ZrTiSi2 (Pmn21) by PBEsol → volume per atom 15.9 Å³ per atom